DFT results

DFT-r2SCAN predicts that substitutional ruthenium on the scandium site (Ru(Sc)) in L12 Al3Sc (remark: not checked against measurements) has a lowest principal elastic dipole moment (positive sign: defect expands the lattice) of -5.3 eV, a median of the three elastic dipole tensor eigenvalues (positive when the crystal tends to expand) of -5.3 eV and a highest principal component of the elastic dipole tensor, P_max (positive for expansion of the host) of -1.9 eV.